First-principles data

BaCa₇Ti₈O₂₄ (#119) by HSE06 → E_form -3.2 eV atom⁻¹
CrMoF₆ (#148) by r²SCAN+U → density 4.23 g/cc, energy relative to the most stable decomposition products -6 meV atom⁻¹
CaBi₃O₆ (#148) by r²SCAN+rVV10 → atomic volume 16 A^3/atom
Co3Ga2 (R-3m) by r²SCAN → incompressibility 143 GPa